Simulation summary

According to r2SCAN+rVV10, Bi_2 on hydroxylated monoclinic HfO<sub>2</sub>(-111), terminal OH density 2.3 nm⁻², bridging OH density 2.3 nm⁻² (putative global minimum, unreacted with the surface) (remark: this method missed its lab check) has an E<sub>b</sub> = [n E<sub>adatom</sub>/slab − E<sub>cluster</sub>/slab − (n − 1) E<sub>slab</sub>]/n of 1.01 eV, a detachment energy of one atom to an isolated adatom of 2.02 eV and an average energy per atom needed to remove all atoms of the cluster from the surface to vacuum as free atoms of 1.69 eV.
At the r2SCAN molecular dynamics level, one impact of a neutral 50 eV Ar atom on p(2×2)-reconstructed Si(100) (initially bare, buckled dimers) after an uptake of 10.2 Cl atoms nm⁻² (along the surface normal, aimed 0.1 Å off the outermost atom (Cl), line of flight 0.10 Å from Cl located 1.0 Å above the top and 1.68 Å from Si at the top, substrate at 0 K) (remark: one trajectory, not a mean) shows a kinetic energy of the remaining atoms at the end of the simulation (520 fs) of 12.40 eV, a potential energy change at the end of the simulation (520 fs) of 23.34 eV and a cumulative energy removed by heat-bath damping at the end of the run (t = 520 fs) of 12.60 eV.
At the rev-vdW-DF2 level, solid Pd(C11H5F6N2)(hfac) (C11H5F6N2 has SMILES FC(F)(F)c1cc(C(F)(F)F)c(-c2ccccn2)[n-]1) (8 formula units per primitive cell of the P-1 molecular crystal) (remark: this method missed its lab check on differences between like compounds; this functional's sublimation energies depend on the pseudopotentials) shows a vibrationless sublimation energy Δ<sub>sub</sub>E at 0 K of 139.6 kJ mol⁻¹, a ΔH<sub>subl</sub> at 298 K (est., static energy less 2RT) of 134.7 kJ mol⁻¹, an energy required to separate the crystal into isolated molecules frozen at their crystal geometry of 145.2 kJ mol⁻¹ and a ΔE<sub>intra</sub> (crystal conformation → relaxed gas-phase conformation) of -5.5 kJ mol⁻¹.
At the optB88-vdW//rev-vdW-DF2 level, the reaction Mo((CH3)3CN)2(NH2)* → Mo((CH3)3CN)(NH2)* + (CH3)3CN* on Mo/N-terminated β-Mo2N(001) (remark: this method puts whole depositions too far uphill; the program warned about an electronic state) shows a reaction energy E<sub>rxn</sub>, non-interacting separate adsorbates of -0.08 eV.
At the rev-vdW-DF2//r2SCAN+rVV10 level, the reaction O-H* + O-SiMe2(NMe2)* → (O)2SiMe2* + HNMe2 (later ligand exchange; following O-H* + SiMe2(NMe2)2 → O-SiMe2(NMe2)* + HNMe2; the grafted Si is bonded to one O of the surface) on non-crystalline InGaZnO<sub>4</sub> with 6.9 surface OH per nm² (1.16 nm² surface cell) (remark: r2SCAN+rVV10 missed its lab check on barriers; a higher saddle may lie on the way; may be largely strain; one patch of a glass that a learned potential made; other bonds change too; the path ends above the lowest product, and the step's own rise may be far lower; the saddle covers only part of the step) shows a maximum uphill energy along the full pathway through desorption, from any state to any later one of 1.08 eV.
According to DD-RSH-CAM, Bi on Al's site in Al2SbAs (space group P-4m2) (an ordered alloy) has a nearest-neighbour distance d<sub>NN</sub> of Bi (neighbour: As), charge +2 of 2.72 Å, a Δr(Bi) from the lattice site, q = +2 of 0.03 Å, a nearest-neighbour distance d<sub>NN</sub> of Bi (neighbour: As), charge +1 of 2.80 Å, a Δr(Bi) from the lattice site, q = +1 of 0.10 Å, a nearest-neighbour distance d<sub>NN</sub> of Bi (neighbour: As), charge 0 of 2.85 Å and a Δr(Bi) from the lattice site, q = 0 of 0.19 Å.
At the RPBE on r2SCAN geometries level, Zn<sub>i</sub> in hexagonal palladium silicide (Pd<sub>2</sub>Si) (space group No. 189) (remark: not checked against measurements) shows a dissolution energy of Zn, referenced to bulk Zn of -0.09 eV.
According to transition-state theory on RPBE with PBEsol's prefactor, a single Pd atom adsorbed at the B step edge (triangular microfacet) of Ru(0001) (remark: the same calculation in r2SCAN+rVV10 missed its lab check on barriers; the prefactor is assumed, and may be tenfold off) has a Γ<sub>ex</sub> per path for step descent at 25 °C of 1.5e-07 s⁻¹, a Γ<sub>ex</sub> per path for step descent at 100 °C of 0.0010 s⁻¹, a Γ<sub>ex</sub> per path for step descent at 250 °C of 25 s⁻¹ and a Γ<sub>ex</sub> per path for step descent at 400 °C of 6800 s⁻¹.
According to PBEsol on HSE06 geometries, interstitial H (charge +1; 2.8 Å into the amorphous SiO2 from the SiO2/HfO2 interface nearest the channel's lower face; nearest its centre are H at 0.0 Å, O at 1.0 Å and O at 1.8 Å) in a stack of HfO2/SiO2 on Si0.75Ge0.25(001) strained to Si (remark: atoms' shifts narrowly missed their lab check; one small model of the interface; the alloy is an ordered stand-in) has an initial-state Si 2p BE with the defect minus that without it, for one atom 2.8 Å from the defect center of 0.48 eV, an initial-state Hf 4f BE with the defect minus that without it, for one atom 2.8 Å from the defect center of 0.61 eV, an initial-state O 1s BE with the defect minus that without it, for one atom 2.9 Å from the defect center of 0.32 eV, a defect-induced O 1s core-level binding energy shift (initial-state approximation, mean of 2 atoms at 3.1 Å from the defect centre, lower-valued of 2 groups there) of 0.30 eV, a defect-induced initial-state O 1s binding-energy shift for one atom 3.1 Å from the defect center (higher-valued of 2 site types at that distance) of 0.37 eV and a defect-induced initial-state O 1s binding-energy shift for one atom 3.3 Å from the defect center (lower-valued of 2 site types at that distance) of 0.49 eV.
At the r2SCAN+rVV10 level, NO on freestanding 1L-WSe<sub>2</sub> (molecularly adsorbed at 0.66 per nm²) shows a q<sub>ads</sub> (Bader, net) of -0.03 e, an E<sub>vac</sub>(after adsorption) − E<sub>vac</sub>(before adsorption) of 0.00 eV and an absolute value of the Hirshfeld magnetic moment on the adsorbate of 0.98 μ_B.
According to ωB97M-V on a saddle from the learned potential OrbMol-v2, the homogeneous gas-phase protolytic reaction between RhCl(CO)<sub>2</sub> and CH<sub>3</sub>SH producing Rh(CH<sub>3</sub>S)(CO)<sub>2</sub> and HCl (remark: not checked against measurements; DFT didn't confirm this saddle) has an electronic energy of the singlet transition state relative to the separated reactants of -20.1 kJ mol⁻¹.
According to optB86b-vdW on r2SCAN geometries, vacancy-mediated iron diffusion in cubic hafnium carbide (HfC) (space group No. 225) (Hf-site substitutional–vacancy pair, vacancy also on the Hf site) (remark: not checked against measurements; a lower path may be missing; activation energies built on it missed their lab check) has a migration barrier in all three dimensions of 4.09 eV and a highest saddle-point energy for solute jumps, relative to the most stable solute–vacancy pair of 3.95 eV.
According to HSE, W<sub>i</sub> in hexagonal gallium nitride (charge +2, spin 1, about Cs symmetry, nucleus: Ga with 4 N at 1.91 to 2.00 Å, 2.86 Å from the atom with the most spin) (remark: the sign means little, as η is near 1) has a nuclear quadrupole coupling constant (NQCC) of gallium-69 of -23.4 MHz and an asymmetry parameter of the electric-field-gradient (EFG) tensor of 0.90.
At the PBEsol ΔSCF on HSE06 geometries level, a Hf atom (bonded to 6 O at 1.94 to 2.45 Å and 1 S at 2.74 Å; bonded to the added S; 3.4 Å into the amorphous HfO2 from the interface) at an O vacancy with added S (charge +2; 2.6 Å into the amorphous HfO2 from the interface) in a stack of non-crystalline HfO<sub>2</sub> layer over a non-crystalline In<sub>2</sub>O<sub>3</sub> underlayer (remark: atoms' shifts narrowly missed their lab check; one small model of the interface; includes a wider rearrangement of the stack; the frozen core made Hf's shifts 21% too large in test molecules) shows a Hf 4f binding energy shift with respect to the same atom without the defect of -0.02 eV, a Hf 4f initial-state shift referenced to the same atom without the defect of 0.11 eV and a Hf 4f ΔBE, final-state part (with defect minus without, same atom) of -0.13 eV.
According to PW6B95-D3(BJ)//ωB97X-D3(BJ), the product complex of the gas-phase protolysis Ir(acac)3 + HI → Ir(acac)2I + Hacac (singlet; Hacac: acetylacetone (enol), acac: acetylacetonate) (remark: not checked against measurements) has a H<sub>rel</sub> (298 K, separated reactants as zero) of -52.1 kJ mol⁻¹.
At the HSE06//r2SCAN+rVV10 level, an isolated Zr adatom on clean wurtzite ZnO(10-10) (remark: the same calculation in r2SCAN+rVV10 missed its lab check on barriers; the adatom is metastable, as it's lower once it enters or rearranges the surface; it may sink or react before it hops; the program warned about an electronic state) shows a surface migration energy by the hopping mechanism, easiest direction of 0.989 eV.